Simulation summary

1. zirconium gallium nitride (Zr3GaN) [Cmcm], +1% [001] uniaxial strain: r²SCAN calculated E_gap 0.0 eV
2. chromium manganese arsenide (CrMnAs2) [Pmn2_1], +1% equibiaxial strain in (100), other strain components zero: HSEsol (remark: doubtful: it relaxed to a cell whose proportions differ from the given one's by over 8%) calculated E_gap 0.0 eV